{"compound": "La4O", "space_group": "Pm-3m", "method": "HSE06", "V/N [Å3/atom]": 28.3}
{"compound": "Hg3STe2", "space_group": "Cmc21", "method": "PET-MAD-S 1.6 (machine-learned potential)", "compression modulus [GPa]": 43}
{"compound": "TaAu", "space_group": "Pmma", "method": "HSE06", "calculated Eg [eV]": 0.00}
{"compound": "ordered Ge0.5Si3.5C", "space_group": "R3m", "system": "-3% biaxial strain in the (0001) plane", "method": "PBEsol", "V/N [Å3/atom]": 15.5}